Crystal, Symmetry, Case, Method, Remark, Vacuum work function [eV]
GeSSe, -, "I-for-Se substitution in a sheet, 1 out of 12", SCAN, doubtful, 5.9
Ni3S2, -, "(10-11)-oriented slab, ~12 Å thick, outermost Ni replaced by Mg", r2SCAN+rVV10, -, 4.5
AlSrSi(11-20) slab, No. 187, thickness t = 8.5 Å, r2SCAN+D4, -, 3.7
HfTaSe2Te2, Pm, "sheet, 1 layer", DFT-LDA, doubtful, 4.7
rock salt LuSe(1 1 0) slab, No. 225, thickness t = 5.9 Å, GGA-PBE, -, 3.0
Sn2Si3C2Ge3(11-20) slab, No. 160, thickness t = 7.4 Å, vdW-DF-C09, -, 4.4
InBi2SbS2Te4, -, "Pb-for-Bi substitution (site 2 of 2) in a sheet, 1 out of 4", r2SCAN+rVV10, -, 5.6
FeSb2, -, "(001)-oriented slab, ca. 8 Å thick", GGA-PBE, -, 4.3